Computed values

HSE06 on r²SCAN+rVV10 geometries predicts that wurtzite GaN with La on 16.7% of the cation sites ((0001) film at +3% biaxial strain, one quasi-random Ga40La8N48 cell, lowest unconstrained path found for polarization reversal in 48 formula units) (remark: not checked against measurements) has a polarisation switching barrier of 54.2 meV per formula unit.

scalar-relativistic PBE0 gives a free pair of neutral hafnium and gold atoms (lowest electronic state found, relative to the separate atoms) (remark: not checked against measurements) a two-body interaction energy at 0.45 Å separation of 7516.3 eV, a two-body interaction energy at 0.5 Å separation of 5288.9 eV, a two-body interaction energy at 0.6 Å separation of 2674.6 eV, a two-body interaction energy at 0.7 Å separation of 1461.7 eV, a two-body interaction energy at 0.8 Å separation of 835.0 eV and a two-body interaction energy at 0.9 Å separation of 491.6 eV.

RPBE//r²SCAN+rVV10 predicts that the ligand transfer F* + Hacac → acac* + HF, which hands acac to a top In atom (originally bonded to 6 F) on InF3(01-12) (1.17 nm² cell) (remark: r2SCAN+rVV10 missed its lab check on barriers; the barrier may be largely the molecule's release from another site) has an intrinsic barrier from the adsorbed state of 0.40 eV, a TS energy relative to separated reactants of 0.75 eV and a backward barrier from the adsorbed product state of 0.25 eV.

r²SCAN-D4//ωB97X-D3(BJ) gives electron-impact ion-pair formation of Ti⁺ and I⁻ from gas-phase TiI (remark: not checked against measurements) a thermodynamic threshold (T = 0 K) of 6.86 eV.

RPBE-D3//r²SCAN+rVV10 predicts that SiCl4 adsorbate on a substrate-free WSe2 monolayer (coverage 0.66 per nm², intact) (remark: not checked against measurements) has an adsorption energy (negative if bound) of -0.46 eV.

r2SCAN predicts that Al migration by the vacancy mechanism in V2N [P-31m] (on V's site, paired with a vacancy of V, rich limits set by the pure elements or spontaneous vacancies, ignoring other compounds) (remark: this method missed its lab check; diffusion in real samples may be far faster) has a diffusion activation energy at the equilibrium vacancy concentration under V-rich conditions of 5.25 eV and a diffusion activation energy at the equilibrium vacancy concentration under N-rich conditions of 3.61 eV.

scalar-relativistic ωB97M-V predicts that a free pair of neutral aluminum and rhodium atoms (lowest electronic state found, relative to the separate atoms) (remark: not checked against measurements) has a two-body interaction energy at 0.2 Å separation of 10606.5 eV, a two-body interaction energy at 0.25 Å separation of 6500.2 eV, a two-body interaction energy at 0.3 Å separation of 4260.8 eV, a two-body interaction energy at 0.35 Å separation of 2959.5 eV, a two-body interaction energy at 0.4 Å separation of 2122.1 eV and a two-body interaction energy at 0.45 Å separation of 1524.0 eV.

harmonic transition-state theory on RPBE//rev-vdW-DF2 gives the dissociation of adsorbed CH4 into adsorbed CH3 and H on C-precovered Mo(321) (5.4 C atoms per nm²) (1.11 nm² cell) (remark: the layer has a lower arrangement that the search missed; the surface itself rearranges; counts from the reactant's rearranged layer; any barrier to entering the layer is left out) a base-10 logarithm of the reaction probability per incident gas molecule at 300 °C, if not blocked by the layer of -4.0.

HSE06 gives Mo on Hf's site in monoclinic HfO2 [P21/c] (charge 0, spin 1, about C1 symmetry, nucleus: Hf with 7 O at 2.04 to 2.25 Å, 3.41 Å from the atom with the most spin) (remark: hardly checked against measurements for such a metal; the isotropic part lacks core polarization) an A_iso(¹⁷⁷Hf) of 7.73 MHz and a dipolar ¹⁷⁷Hf hyperfine coupling constant T (A∥ = a_iso + 2T) of 0.33 MHz.

r2SCAN gives an ordered alloy with boron at a site fraction x = 1/4 on the aluminum sublattice of AlN [No. 186] (wurtzite structure, neutral Al3BN4 cell of symmetry P3m1, B fills whole (0001) planes, in tension along [0001], other stresses relaxed) a σ_true at 1% tensile strain of 4.71 GPa, a σ_true at 2.5% tensile strain of 11.8 GPa, a σ_true at 5% tensile strain of 23.3 GPa, a σ_true at 7.5% tensile strain of 33.8 GPa, a σ_true at 10% tensile strain of 42.5 GPa and a σ_true at 12.5% tensile strain of 48.6 GPa.

r²SCAN on r²SCAN+rVV10 geometries predicts that a freestanding ZrO2 membrane with (201) faces and 3 cation layers, derived from the antipolar orthorhombic Pbca polymorph (indexed on a 10.1 × 5.3 × 5.1 Å cell, bare) (remark: not checked against measurements) has an energy of the uncleaved crystal above the bulk monoclinic phase (space group P21/c) of 39.8 meV per cation.

optB88-vdW//rev-vdW-DF2 gives SiH2Cl adspecies on the Si termination of NiSi2(111) (remark: the same calculation in rev-vdW-DF2 missed its lab check) a formation energy E_f with respect to gaseous SiH4, HCl and H2 of -1.58 eV.

RPBE//rev-vdW-DF2 gives the splitting of W(CH3)3* into W(CH3)2* and CH3* on the tetragonal WSi2(112) surface with silicon as the outermost layer (remark: the saddle has no imaginary mode on a rigid slab; further bonds break past the saddle) a forward activation barrier from the adsorbed reactant of 0.27 eV.

RPBE//rev-vdW-DF2 predicts that the dissociation of adsorbed cyclo[C(CH2CH3)(SiH)CHCHCHCH] into adsorbed EtCp and SiH on the Ru/Si-terminated (110) surface of CsCl-type RuSi (remark: not checked against measurements) has a ΔrE for separately adsorbed species of 0.40 eV.

r²SCAN+rVV10 gives rock salt-type GaN:Mg,Si (4.17% Mg, 4.17% Si, relative to all cations) (stress-free, one quasi-random Ga44Mg2Si2N48 cell) a cell volume normalized per cation site of 18.55 Å3.

r²SCAN-D4//PBE0-D3(BJ) gives the gas-phase reaction [Sc(OSiMe3)3]2 → 2 Sc(OSiMe3)3 (remark: not checked against measurements) a reaction enthalpy for dissociation at 298 K of 296.6 kJ mol⁻¹.

ωB97M-V//ωB97X-D3(BJ) predicts that the gas-phase dissociative electron attachment e⁻ + AsH2Ph → AsH2⁻ + Ph (remark: not checked against measurements) has a thermodynamic threshold (T = 0 K) of 1.92 eV.

CCSD(T)//ωB97X-D3(BJ) predicts that the gas-phase dissociative electron attachment e⁻ + Y(vinyl)Cl2 → YCl2⁻ + C2H3 (remark: not checked against measurements) has a thermodynamic threshold (T = 0 K) of 1.89 eV.

HSE06 gives V_O with added N near the a-HfO2/a-InGa3Zn2O8 interface (2.5 Å into the amorphous InGa3Zn2O8 from interface 1) (remark: one site in one model) a net spin magnetic moment in charge state +1 of 0.00 μB, a nearest-neighbor distance of the N atom, to O, charge state +1 of 1.479 Å and an IAO atomic charge of N for the defect in charge state +1 of -0.65 e.

HSE06 on r²SCAN geometries gives a Zn atom (bonded to 5 O; 3.81 Å from the defect) at interstitial H (charge +1; as a hydroxyl; nearest metals Zn at 2.5 Å, In at 2.6 Å, In at 2.7 Å, In at 3.1 Å and Ga at 3.2 Å) in amorphous In-Ga-Zn-O (In:Ga:Zn = 5:1:6) (remark: such values missed their lab check; a learned potential made the glass) a C_Q (e²qQ/h) of ⁶⁷Zn of -28.7 MHz.

a collision-limit estimate on PBE0-D3(BJ) gives the gas-phase reaction Mn(acac)2 → Mn(acac) + acac (acac: acetylacetonato) (remark: not checked against measurements) a log10 of an upper bound on the high-pressure rate constant in s⁻¹ at 200 °C of -27.1, a log10 of an upper bound on the high-pressure rate constant in s⁻¹ at 300 °C of -18.7 and a log10 of an upper bound on the high-pressure rate constant in s⁻¹ at 400 °C of -12.9.

rev-vdW-DF2 gives the band of the Mo-N stretch of N bonded to Mo and Si (mixed with the twist of NH2 bonded to two Si; Si-N stretch of N bonded to Mo and Si; one mode per cell) at the reacting site before the step N-MoF5* + NH3 → N-MoF4(NH2)* + HF (earlier: MoF6 binds at N-H and loses F as HF; one surface proton had also moved) on (0001)-oriented β-Si3N4 with 6.0 NH2 and 6.0 NH surface species per nm² (1.5 nm² cell) (remark: such values missed their lab check in r2SCAN+rVV10) a harmonic frequency of 1068 cm-1.

r²SCAN on r²SCAN+rVV10 geometries gives one Xe atom in amorphous SiOCN with 11 at.% H (Si40O40N18C10H14 model) (at one cell's lowest site, centred 2.91 Å from the nearest atom of the undisturbed glass, closest contact Xe to H 2.91 Å) (remark: not checked against measurements; the glass is a bond-switching model) an insertion energy (from the gas phase, negative when bound) of -0.03 eV.

binary-encounter-Bethe (BEB) theory on Hartree-Fock orbitals with an ωB97M-V threshold gives gaseous Ta(NtBu)(NEtMe)2 (name: (tert-butylimido)bis(ethylmethylamido)tantalum) (remark: not checked against measurements; Hartree-Fock's electronic state may differ from DFT's) a peak electron-impact TICS of 38.0 Å² and an electron energy at the ionization cross section maximum of 74 eV.

rev-vdW-DF2 predicts that the surface reaction SiCl2N(CH3)2_ads → N(CH3)2_ads + SiCl2_ads at the Ni/Si-terminated (111) surface of NiSi (remark: not checked against measurements) has a ΔrE for separately adsorbed species of 0.08 eV.

ωB97M-V//ωB97X-D3(BJ) predicts that gaseous TiF3(thf) (name: trifluoro(tetrahydrofuran)titanium) (remark: not checked against measurements; a ground state's spin is unsure) has an AEA (anion consists of loosely bound fragments) of 0.30 eV.

a collision-limit estimate on PBE0-D3(BJ) predicts that the gas-phase reaction CuI → Cu + I (remark: not checked against measurements) has a log10 of an upper bound on the high-pressure rate constant in s⁻¹ at 200 °C of -14.9, a log10 of an upper bound on the high-pressure rate constant in s⁻¹ at 300 °C of -9.8 and a log10 of an upper bound on the high-pressure rate constant in s⁻¹ at 400 °C of -6.2.

HSE06 (partly with r²SCAN force constants) + T-matrix and Boltzmann transport predicts that a vacant Si lattice site in 4H-SiC (4H polytype, hexagonal (h) Si site, charge +2, no free-carrier scattering, 1e20 defects/cm³, averaged over directions) (remark: the same calculation in r2SCAN missed its lab check on dopants that give free carriers; the defect's scattering is probably a little low; the change in the bonds probably reaches beyond the atoms calculated; from a small supercell, whose images affect the defect strongly; a lower structure may have been missed; this charge state may not be the stable one) has a lattice thermal conductivity at room temperature with a boundary scattering length of 20 nm of 21.2 W m⁻¹ K⁻¹, a lattice thermal conductivity at room temperature with a boundary scattering length of 100 nm of 38.3 W m⁻¹ K⁻¹ and a lattice thermal conductivity at room temperature with a boundary scattering length of 1000 nm of 61.9 W m⁻¹ K⁻¹.

ωB97M-V/SMD//B3LYP-D4 predicts that the first transition state in the aqueous oxidation of the Ge-H bond of Ge(OH)3-H by peracetic acid (3 further explicit waters, etchant at 1 mol/L, multistep oxidation; at this point: Ge-O forms and 2 H transfers) has a bond order (Wiberg) of the Ge–H linkage to the departing fragment of 0.85, a q_IAO(central Ge) of 1.45 e, an IAO partial charge of the leaving hydrogen atom of -0.13 e and a forming-bond Ge–O Wiberg index of 0.30.

rev-vdW-DF2 predicts that Cl transfer from adsorbed cyclo[CH(SiCl)CHCHCHCH] to the Si-terminated RhSi(011) surface (MnP type, indexed with b < a < c) to form adsorbed cyclo[CH(Si)CHCHCHCH] has a r(Cl···Si) of the scissile bond in the transition structure of 2.76 Å, a modulus of the imaginary harmonic frequency of the transition structure on a rigid slab of 36 cm-1, a total net Bader charge of the adsorbed species in the TS geometry of -1.10 e and a ZPE difference between transition state and initial state of -0.02 eV.

DD-PBE0 on r²SCAN geometries predicts that an extra Co atom in amorphous InGaZnO4 (charge +2, Fermi level at mid-gap, mean over cells' lowest sites) (remark: not checked against measurements; a learned potential made the glass) has a solution energy relative to an isolated Co atom of -6.40 eV.

scalar-relativistic PBE0 predicts that a free pair of neutral nitrogen and sodium atoms (lowest electronic state found, relative to the separate atoms) (remark: not checked against measurements) has a two-body interaction energy at 1.3 Å separation of 6.796 eV, a two-body interaction energy at 1.4 Å separation of 4.546 eV, a two-body interaction energy at 1.5 Å separation of 2.509 eV, a two-body interaction energy at 1.6 Å separation of 1.167 eV, a two-body interaction energy at 1.8 Å separation of -0.195 eV and a two-body interaction energy at 2 Å separation of -0.890 eV.